| compound | space group | functional | result |
|---|---|---|---|
| O8Sc7Y | Fm-3m | DFT-r2SCAN | ρ_calc 4.87 g cm⁻³; E_compound − E_competing phases 133 meV/atom; cohesive energy 6.52 eV per atom; N(EF) 0.46 per eV per atom |
| BiIn3Te4 | I4/mmm | r2SCAN+rVV10 | ρ_calc 7.13 g cm⁻³; E_compound − E_competing phases 65 meV/atom; cohesive energy 2.88 eV per atom; N(EF) 0.59 per eV per atom |
| Cl6CsSn2 | Fm-3m | r2SCAN+rVV10 | ρ_calc 3.20 g cm⁻³; E_compound − E_competing phases 114 meV/atom; cohesive energy 3.17 eV per atom; N(EF) 0.15 per eV per atom |
| BaMn2Te5 | P4/nmm | r2SCAN+rVV10 | ρ_calc 5.35 g cm⁻³; E_compound − E_competing phases 147 meV/atom; cohesive energy 3.40 eV per atom; N(EF) 0.16 per eV per atom |
| Ga3SiTe2 | R3m | r2SCAN+D4 | ρ_calc 5.02 g cm⁻³; E_compound − E_competing phases 106 meV/atom; N(EF) 0.25 per eV per atom |
| CdGa4P4S | R3m | DFT-r2SCAN | ρ_calc 4.30 g cm⁻³; E_compound − E_competing phases 21 meV/atom; cohesive energy 3.45 eV per atom |
| MoN4V3 | P63/mmc | DFT-r2SCAN | ρ_calc 7.02 g cm⁻³; E_compound − E_competing phases 51 meV/atom; cohesive energy 5.96 eV per atom; N(EF) 0.32 per eV per atom |
| IOTm | P4/nmm | r2SCAN+rVV10 | ρ_calc 7.64 g cm⁻³; E_compound − E_competing phases -123 meV/atom |
| Hf3O2S4 | C2/m | r2SCAN+rVV10 | ρ_calc 6.78 g cm⁻³; E_compound − E_competing phases 73 meV/atom; cohesive energy 6.66 eV per atom |
| LiMgSn | F-43m | r2SCAN+rVV10 | ρ_calc 3.37 g cm⁻³; cohesive energy 2.49 eV per atom; N(EF) 0.531 per eV per atom |
| Ge5S4Se | R3m | DFT-r2SCAN | ρ_calc 4.28 g cm⁻³; E_compound − E_competing phases 119 meV/atom; cohesive energy 3.54 eV per atom |
| As4Ba2GaMn3 | C222 | DFT-r2SCAN | ρ_calc 5.72 g cm⁻³; E_compound − E_competing phases 86 meV/atom; cohesive energy 3.67 eV per atom; N(EF) 0.38 per eV per atom |